Formula; Symmetry; Theory; E_f [eV/atom]
O1 Pb1 Zr3; #63; PBEsol; -1.24